amorphous InGaZnO4, 12 non-hydroxyl O atoms (those within 4 Å of the defect) at interstitial H (charge -1; as a hydroxyl; nearest metals Zn at 2.3 Å, Ga at 2.3 Å, Ga at 2.5 Å, Ga at 2.6 Å and Zn at 2.9 Å)
functional: r²SCAN
remark: not checked against measurements; a learned potential made the glass; it may ionize in a larger cell; metals trap two of the electrons, and in HSE06 such forms are almost never as stable as charge +1; without the cell's charged background, about 0.2 eV higher per unit of positive charge
average initial-state O 1s core-level binding energy shift relative to the same atoms in the defect-free structure: -0.06 eV

In-Ga-Zn oxide (amorphous, 4:1:1 metal atomic ratio), 9 non-hydroxyl O atoms (those within 4 Å of the defect) at interstitial H (charge -1; as a hydroxyl; nearest metals Zn at 2.3 Å, Ga at 2.5 Å, In at 2.5 Å, Zn at 2.7 Å and Ga at 2.8 Å)
functional: r²SCAN
remark: not checked against measurements; a learned potential made the glass; it may ionize in a larger cell; metals trap two of the electrons, and in HSE06 such forms are almost never as stable as charge +1; without the cell's charged background, about 0.2 eV higher per unit of positive charge
average initial-state O 1s core-level binding energy shift relative to the same atoms in the defect-free structure: -0.09 eV

amorphous In-Ga-Zn oxide (In:Ga:Zn = 3:2:1), 10 O atoms (those within 4 Å of the defect) at an O vacancy (charge +2; the missing O was bonded to 2 In and 1 Zn; nearest metals In at 2.3 Å, In at 2.6 Å, Zn at 2.8 Å, Ga at 2.9 Å and Ga at 3.4 Å)
functional: r²SCAN
remark: not checked against measurements; a learned potential made the glass; without the cell's charged background, about 0.2 eV higher per unit of positive charge
average initial-state O 1s core-level binding energy shift relative to the same atoms in the defect-free structure: 0.27 eV

In-Ga-Zn oxide (amorphous, 2:1:1 metal atomic ratio), 19 O atoms (those within 4 Å of the defect) at an O vacancy holding two H (charge 0; as two H on metals; the missing O was bonded to 4 In; nearest metals In at 1.9 Å, In at 2.4 Å, In at 2.6 Å, In at 3.5 Å and In at 3.6 Å)
functional: r²SCAN
remark: not checked against measurements; a learned potential made the glass; includes a lasting rearrangement of the glass
average initial-state O 1s core-level binding energy shift relative to the same atoms in the defect-free structure: 0.16 eV